DFT results

As4Te4 (space group P21/c), (011) surface by r2SCAN+rVV10 -> surface formation energy 0.22 J/m²
Cu3 Sb3 Y1 (space group P6_3/m, no. 176) by r2SCAN+rVV10 -> formation energy from the elements -0.35 eV per atom